According to DFT-r2SCAN, the (11-20) facet of CsMgTlCl6 (No. 149) (9.9 Å film) has an E_vac − E_CBM of 5.16 eV.

At the MGGAC level, the (010) facet of InGaAs2 (No. 26) (14.4 Å film) shows an E_vac − E_CBM of 3.92 eV.

According to WC, the (100) facet of Pb5Se2Te3 (No. 71) (4.4 Å film) (remark: doubtful: the cells may differ in a second way, such as a distortion that only some of them made, so their differences needn't come from the stated change) has an E_vac − E_CBM of 3.46 eV.

At the r²SCAN+SOC level, a nanosheet of Mo2S2SeTe (remark: doubtful) shows an E_vac − E_CBM of 3.86 eV.